Computed values

Calculations on ordered Hf0.5Ti0.5Fe5 [C2/m] with PET-OMat-S (machine-learned potential) yield a formation energy of -0.09 eV atom⁻¹. Calculations on ClF [P21/c] (at 3 gigapascals) with DFT (LDA) yield a wavenumber of the lowest-lying optical phonon at the Brillouin zone centre (negative if imaginary) of 72.12 cm-1. With DFT (r2SCAN), we obtain for Fr2AgCl5 [P4/mmm] a near-Fermi-level density of states (DOS, window half-width ≈ 0.2 eV) of 0.542 states/eV per atom, a modulus of rigidity (Hill average) of 6.60 GPa, an E_Hill of 16.70 GPa, an elastic stiffness constant C11 of 21.21 GPa, an elastic stiffness constant C12 of 2.97 GPa and an elastic stiffness constant C13 of 8.94 GPa. With N12, we obtain for FeZn5 [R32] (remark: not the ground state) a volume per atom of 13.2 Å³ per atom. Calculations on Ga2SiSe [I-42d] (under biaxial strain of +1% in the (100) plane) with DFT (r2SCAN) yield a static dielectric constant of 14.5. Calculations on L1₂-ordered Pd3Ag (under biaxial strain of -1.5% in the (001) plane) with DFT-PBEsol yield a volume per atom of 14.9 Å³ per atom. With hybrid DFT (HSE06), we obtain for MgZn3S3Se [Amm2] (-3% biaxial strain in the (001) plane, other dimensions held) a theoretical min. direct gap of 3.306 eV. With evGW0@r²SCAN, we obtain for CuSeO3 [P-1] (at 8 gigapascals) (remark: not the ground state) a theoretical VBM–CBM gap of 3.03 eV. Experiment gives CuSeO3 (phase not stated) at ambient pressure a band gap of 3.9 eV. Calculations on YAl2 [P6/mmm] (under biaxial strain of -2% in the (0001) plane) with MS-B86bl yield a near-Fermi-level density of states (DOS, window half-width ≈ 0.2 eV) of 0.398 states/eV per atom, an average electron speed at the Fermi level of 6.209 10⁵ m/s and a half-trace of the in-plane stress tensor (compression negative) of -3.627 GPa. Calculations on CaAgIn2 [Cmcm] with PET-OMat-S (machine-learned potential) yield a modulus of rigidity (Hill average) of 18.96 GPa, an E_Hill of 49.79 GPa, a highest Gamma-point phonon wavenumber of the calculated cell of 158.4 cm-1, a Poisson's ratio (Voigt–Reuss–Hill average) of 0.313, a polycrystalline P-wave velocity of 3.330 km/s and a polycrystalline shear wave velocity of 1.737 km/s. Calculations on AgZnAlTe3 [Cm] with PBEsol+U yield a conduction-band effective mass of 0.10 m_0. Calculations on Ti6CuRu2Zn3 [Cmmm] with rMS-RPBEl yield a near-Fermi-level density of states (DOS, window half-width ≈ 0.4 eV) of 0.701 states/eV per atom. With PET-OMAD-S (machine-learned potential), we obtain for Cs2ZrCl4Br2 [C2/m] a formation energy of -1.97 eV atom⁻¹. Calculations on Mg2Cd3Se3Te2 [R3m] with PBEsol+D3(BJ) (remark: doubtful: it includes the strain energy of another functional's geometry) yield a formation energy of -0.60 eV atom⁻¹. Calculations on Zr2SbS [R3m] with DFT (r2SCAN) yield a volume per atom of 20.9 Å³ per atom. Calculations on VCrPt4 [Pmmm] (+1.5% uniaxial strain parallel to [010]) with DFT (r2SCAN) (remark: doubtful) yield a unit-cell parameter a of 2.760 Å, a cell length b of 3.826 Å, a cell length c of 8.332 Å, a density of 16.67 g/cm3, an average nearest-neighbour interatomic distance of 2.705 Å and a d_min(Pt–first shell) of 2.678 Å. With r²SCAN+D3(BJ)-ATM, we obtain for V2CuS4 [Imm2] (at 20 gigapascals) a volume per atom of 13.8 Å³ per atom. Calculations on PdPtZn10 [C2/m] with PET-OMat-S (machine-learned potential) yield a wavenumber of the lowest-lying optical phonon at the Brillouin zone centre (negative if imaginary) of 37.68 cm-1. With r²SCAN+D3(BJ), we obtain for CdI2-type SiS2 a density of 2.828 g/cm3, an average nearest-neighbour interatomic distance of 2.299 Å, a unit-cell parameter a of 3.272 Å, a cell length c of 5.839 Å and a minimum distance from Si to any other atom of 2.299 Å. Measurements on SiS2 (orthorhombic, Ibam) find a density of 2.02 g/cm³. Calculations on Li2InAlSeS3 [Cm] with r²SCAN+D3(BJ)-ATM (remark: doubtful) yield a hole effective mass (harmonic mean over directions) of 1.346 m_0. Calculations on TiNbMn2 [P4/mmm] with DFT-PBEsol yield a total magnetic moment per atom of 0.09 μB/atom. With hybrid DFT (HSE06), we obtain for BaCdCu2O4 [Cmmm] a volume per atom of 16.1 Å³ per atom. Calculations on LaCuO2 [P63/mmc] with HISS yield a conduction-band effective mass of 0.74 m_0. With hybrid DFT (HSE06), we obtain for InGeGaTe3 [I4mm] (-1% biaxial strain in the (100) plane) (remark: doubtful: the average over energy may be far from the value at the Fermi level itself, and can even change the other way) a near-Fermi-level density of states (DOS, window half-width ≈ 0.2 eV) of 0.324 states/eV per atom.